Calculated properties

With GGA-PBE, we obtain for Mg₇SeTe₆ (R-3m, no. 166) a computed widest band gap in the vicinity of the Fermi level of 0.432 eV and a computed electronic gap between occupied and empty levels of 0.432 eV. Calculations on a slab model of the (100) surface of Mo₂SiGe (ca. 10 Å thick, outermost molybdenum exchanged for tungsten) with GGA-PBE yield an average distance from each atom to its closest neighbor of 2.519 Å, an out-of-plane distance between the outermost atoms of 8.788 Å and a separation between a replacement atom and the closest atom in the rest of the thin film of 2.477 Å. With revTPSS, we obtain for a sheet of 3R-MoSe2 (R3m) (1 layer) an ionization potential of 5.4 eV. Calculations on a freestanding sheet of 3R-Nb₂CS₂ (number of layers: 2) with rev-vdW-DF2 yield a density of states within about 0.2 eV of the Fermi energy of 0.317 states/eV per atom. Calculations on a freestanding sheet of β-GaSe (P6₃/mmc, no. 194) (1L) with PET-MAD-S 1.6+D3(BJ) (machine-learned potential) yield a cleaving energy of 0.3 J m⁻². With revPBE, we obtain for B20 CoSi (P213) a computed electronic gap between occupied and empty levels of 0.000 eV. Calculations on the Au(311) surface (6.2 Å slab) with GGA-PBE yield a work function φ of 5.2 eV. As measured, Au (Fm-3m) has a work function of 5.1 eV (photoelectric). Calculations on the GeSi₂(110) surface (C2/m, no. 12) (H-terminated 11.1 Å slab) with GGA-PBEsol yield an ionization potential of 4.7 eV. With PET-OMat-S+D3(BJ) (machine-learned potential), we obtain for Ga₂TeSe (P-3m1, no. 164) a G_H of 17.14 GPa, a Hill Young's modulus E_H of 42.71 GPa, an elastic stiffness coefficient c11 of 78.67 GPa, an elastic stiffness coefficient c12 of 21.39 GPa, an elastic stiffness coefficient c13 of 8.70 GPa and an elastic stiffness coefficient c33 of 37.57 GPa. With HSE, we obtain for CdMg₄Te₅ (Cm, no. 8) a computed energy band gap of 2.5 eV. Calculations on the (001) surface of CaC2 (I4/mmm) (9.5 Å film) with LDA (remark: doubtful: it includes the strain energy of another functional's geometry) yield a specific surface energy of 0.9 J m⁻². With WC, we obtain for Pt substituting for Au in β-Ti3Au (Pm-3n) (1 in 8) a density of states within about 0.4 eV of the Fermi energy of 1.148 states/eV per atom. Calculations on Ga₃SbAs₂ (P3m1, no. 156) with SCAN (remark: doubtful: it includes the strain energy of another functional's geometry) yield an E_form of -0.3 eV/atom. Calculations on the ZrTa(010) surface (Cmmm, no. 65) (11.9 Å slab) with r2SCAN+D3(BJ)-ATM+SOC yield a work function φ of 4.0 eV. With LDA, we obtain for the (100) surface of NbWO4 (Cmmm) (14.0 Å film) a density of states within about 0.2 eV of the Fermi energy of 0.522 states/eV per atom. Calculations on a B substitutional on C (B_{C}) in HfTiCSi (Pmc2₁, no. 26) (substitution level 1/8) with GGA-PBE yield a density of states within about 0.4 eV of the Fermi energy of 0.362 states/eV per atom. With GGA-PBE, we obtain for a Sb substitutional on As (Sb_{As}) (3-fold site) in RbLaAl₂As₂ (Pm, no. 6) (substitution level 1/8) a ΔE_sub of 0.4 eV. With GGA-PBE, we obtain for a Ni substitutional on Pt (Ni_{Pt}) (next to 8 Co, 2 Pd and 2 Pt) in Co₄Pt₃Pd (Cmmm, no. 65) (dopant: Ni, 16.7%) a density of states within about 0.4 eV of the Fermi energy of 1.159 states/eV per atom, a near-E_F spin polarization of -63.81 %, a total spin magnetic moment of the cell of 17.97 μ_B and a maximum spin magnetic moment on a single atom of 1.873 μ_B. With GGA-PBEsol, we obtain for the Ni(111) surface (10.2 Å slab) a density of states within about 0.2 eV of the Fermi energy of 1.820 states/eV per atom, a near-E_F spin polarization of -80.83 % and a maximum spin magnetic moment on a single atom of 0.701 μ_B. Calculations on Ti₆VW₃Si₆ (P312, no. 149) with r²SCAN yield an average volume per atom of 15 Å³/atom. Calculations on a neutral Pd-on-P antisite (Pd_{P}) in Pd₅InP (P4/mmm, no. 123) (relative to the pure elements, supercell of 28 atoms) with GGA-PBE yield an E_form of 3.9 eV. Calculations on the CaFeCoP₂(100) surface (I-4m2, no. 119) (5.7 Å slab) with LDA (remark: doubtful) yield a density of states within about 0.2 eV of the Fermi energy of 0.794 states/eV per atom. Calculations on the Nb₂AsP(010) surface (Imm2, no. 44) (3.4 Å slab) with GGA-PBEsol yield an electron affinity (EA) of 4.9 eV. Calculations on Nb₂Ti₂CN₃ (I4/mmm, no. 139) with MACE-MPA-0 (machine-learned potential) yield a polycrystalline transverse sound velocity of 4.697 km s⁻¹ and a θ_D from the mean sound velocity of 716.1 K. Calculations on Hf₁₂As₂S₁₉Se₃ (P1, no. 1) (close dopant pair) with GGA-PBE (remark: doubtful: it includes the strain energy of another functional's geometry) yield a pair interaction energy (negative = attractive) of -1.037 eV. With PBE+D3, we obtain for MgCdHgTe₃ (C222, no. 21) a hole effective mass (harmonic mean over directions) of 0.195 m_e and an energy relative to the composition-weighted average of MgHg₂Te₃ and MgCd₂Te₃ in their I-4m2 forms of -0.358 meV per atom. Calculations on the (111) surface of Cs2TiCl6 (Fm-3m) (5.9 Å film) with GGA-PBEsol yield an electron affinity (EA) of 4.3 eV. With r²SCAN, we obtain for Nb substituting for Ta in TaWAs2 (Pmm2) (12.5% Nb) a density of states within about 0.4 eV of the Fermi energy of 0.385 states/eV per atom. Calculations on the NbSiC₂(11-20) surface (P6₃mc, no. 186) (4.8 Å slab) with PET-OMAD-S (machine-learned potential) yield a specific surface energy of 1.9 J m⁻². Calculations on the PtCoO₂(11-20) surface (R-3m, no. 166) (8.4 Å slab) with LDA+U yield a density of states within about 0.2 eV of the Fermi energy of 0.367 states/eV per atom. Calculations on the (100) surface of Pt2GeSi (Pmn21) (5.4 Å film) with GGA-PBEsol yield a specific surface energy of 1.5 J m⁻². With GGA-PBE, we obtain for a neutral C vacancy (V_{C}) in Ti₂InC MAX phase (supercell size: 32 atoms) a density of states within about 0.4 eV of the Fermi energy of 0.469 states/eV per atom.